SrZn₃ (Pmmn), (100)-oriented surface, 10.7 Å film by LDA → density of states within about 0.2 eV of the Fermi level 0.511 states/eV per atom